Computed values

Compound & System & Functional & Remark & Hf 4f7/2 core ionization energy (relative to the vacuum level of the surface with no adsorbate, calibrated using one experimental peak) [eV] \\
\hline
pristine (1̄11) facet of m-HfO₂ & surface Hf atom (bonded to 6 O, and to F of the adsorbate; 1.3 Å below the adsorbate-free surface's top heavy atom) beside reacted SiMe3F (split into C3H9Si (on O) and F (on Hf)), coverage 0.76 × 10¹⁴ cm⁻² & r²SCAN ΔSCF on r²SCAN+rVV10 geometries & its lab check passed, but had no case like this; its calibration, in a metal, may not carry over; other products may be lower; less sure for a transition metal in a compound & 21.66 \\
AlN(101̄0) with one NH₂ on each surface Al atom and one H on each surface N atom & Hf atom (bonded to 4 N, and to N of the surface) of intact adsorbed Hf(NMe2)4, coverage 1.08 × 10¹⁴ cm⁻² & r²SCAN ΔSCF on r²SCAN+rVV10 geometries & its lab check passed, but had no case like this; its calibration, in a metal, may not carry over; less sure for a transition metal in a compound & 18.94 \\
hydroxylated β-Ga₂O₃(010) surface with 5.8 terminal and 5.8 bridging OH groups per nm² & Hf atom (in C11H25HfN3; bonded to 3 N and 5 C, and to O of the surface) of reacted HfCp(NMe2)3 (turned into C11H25HfN3 (with H2 from the slab, on O)), coverage 0.73 × 10¹⁴ cm⁻² & r²SCAN ΔSCF on r²SCAN+rVV10 geometries & its lab check passed, but had no case like this; its calibration, in a metal, may not carry over; other products may be lower; less sure for a transition metal in a compound & 21.17 \\